{"formula": "hexagonal AgYGe", "sg": "P-62m, #189", "xc": "r2SCAN meta-GGA", "computed band gap [eV]": 0.00}
{"formula": "SnSi3", "sg": "R3m", "xc": "HSE06@PBE", "computed band gap [eV]": 0.63}
{"formula": "tetragonal CdBaAsF", "sg": "P4/nmm, #129", "xc": "GW (G₀W₀@PBE)", "computed band gap [eV]": 1.58}
{"formula": "rhombohedral ordered Mg0.5Cd0.5Te", "sg": "R3m, #160", "case": "lattice fixed to that of MgZnTe2", "xc": "r2SCAN meta-GGA", "computed band gap [eV]": 2.19}